Calculated properties

Ti13Rh4Pt15N6 (space group Pm-3m) by r2SCAN → formation enthalpy -1.12 eV per atom